First-principles data

crystal & space group & case & theory & remark & magnetic moment [μB/atom] & experiment \\
\hline
stibivanite (O5Sb2V) & C2/c & spins alternating (001) planes & DFT-r2SCAN & - & 0.00 & - \\
FeCoPt4 & P21/m & - & DFT-HSE06 & - & 1.18 & - \\
Nb4W2CoCu intermetallic & R-3m & - & DFT-HSE06 & - & 0.19 & - \\
MoCrIr6 intermetallic & P4/mmm & -1.5% uniaxial strain along [100] & MS-PBEl & - & 0.25 & - \\
CuCo5 & Cmmm & +2.25% biaxial strain in the (100) plane & DFT-r2SCAN & - & 1.55 & - \\
Ru2Co11NiZn2 intermetallic & I4/mmm & -2% biaxial strain in the (001) plane & DFT-PBEsol & - & 0.71 & - \\
iron boride Fe2B & I4/mcm & +2.4% biaxial strain in the (001) plane, other dimensions held & r²SCAN+rVV10 & - & 1.58 & unstrained Fe2B (CuAl2 type, I4/mcm): saturation moment per atom = 1.27 μB \\
Mn5In2Al intermetallic & I4/mmm & - & HISS & - & 2.32 & - \\
MnPtCu2 intermetallic & I4/mmm & spins 120° spiral & DFT-PBEsol & - & 0.00 & - \\
IrNi5CuPd intermetallic & Immm & - & SOGGA & doubtful & 0.27 & - \\
MnSe & P-3m1 & +1% biaxial strain in the (0001) plane & DFT-HSE06 & - & 0.00 & - \\
NpAsS & P4/nmm & +0.5% biaxial strain in the (001) plane & DFT-PBEsol & - & 1.20 & - \\